Calculated properties

1. amorphous SiO₂ with 4.1 OH/nm², reaction O-H* + Ru(EtCp)(NC4H4) → O-Ru(EtCp)* + pyrrole (Ru(EtCp)(NC4H4) = (ethylcyclopentadienyl)(pyrrolyl)ruthenium) at a full inhibitor layer of (dimethylamino)trimethylsilane (bound by SiMe3(NMe2) + H* → SiC3H9* + C2H7N; 2.8 per nm²), 1.45 nm² supercell: r²SCAN+rVV10 (remark: one patch of a glass that a learned potential made; the slab has a lower form) reacting Ru-C distance at the transition state (longest of 4) 2.19 Å
2. chlorinated monoclinic HfO₂(1̄11) slab with a terminal Cl density of 2.3 nm⁻² and a bridging Cl density of 6.9 nm⁻², RuO4 adsorbed, 1.31 nm² supercell, gas pressure 10 Pa: transition-state theory on HSE06-D3(BJ)//r²SCAN+rVV10 (remark: not checked against measurements; includes the strain of a crowded layer) log10 of the equilibrium fractional coverage by the intact molecule, ignoring reactions (250 °C) -7.4
3. clean TiN(100), bis(ethylcyclopentadienyl)ruthenium adsorbed on a full inhibitor layer of 2,2,6,6-tetramethyl-3,5-heptanedione (enol) (bound by Hthd → C11H19O2* + ½ H2; 1.7 per nm²), 1.78 nm² supercell: transition-state theory on optB88-vdW//r²SCAN+rVV10 (remark: not checked against measurements; its electronic state is in doubt; with estimated vibrations) Arrhenius activation energy of molecular desorption (250 °C) 0.79 eV, log10 of the rate constant of molecular desorption in s⁻¹ (150 °C) 8.8, log10 of the rate constant of molecular desorption in s⁻¹ (250 °C) 10.7, log10 of the rate constant of molecular desorption in s⁻¹ (350 °C) 11.9
4. clean (0001) facet of Ru, reaction [C4H9S]* + CCTBA → [C4H9S]Co2(CO)5(C6H10)* + CO (CCTBA = dicobalt hexacarbonyl tert-butylacetylene) at a full inhibitor layer of butanethiol (bound by BuSH → C4H9S* + ½ H2; 5.7 per nm²), 1.57 nm² supercell, gas pressure 10 Pa: transition-state theory on rev-vdW-DF2//r²SCAN+rVV10 (remark: not checked against measurements; from a constrained structure, not a true saddle; with estimated vibrations) log10 of the rate constant of the reaction from the adsorbed state in s⁻¹ (250 °C) -62.9
5. bare W(110), reaction WOCl4 → WOCl3* + Cl* at a full inhibitor layer of butanethiol (bound by BuSH → C4H9S* + ½ H2; 6.1 per nm²), less one molecule per cell,, 1.48 nm² cell, gas at 10 Pa: transition-state theory on rev-vdW-DF2//r²SCAN+rVV10 (remark: not checked against measurements; a lower path may exist; from a constrained structure, not a true saddle; its electronic state is in doubt; the adsorbed precursor is ionized, so this holds only at about one per cell; the inhibitors move aside, over an unknown barrier; the rate leaves out the wait in a deeper state, so may be far too fast; the reference layer relaxed to a lower form; the top may be a constrained point on the way into the layer; with estimated vibrations) log10 of the rate constant of the reaction from the adsorbed state in s⁻¹ (400 °C) 10.5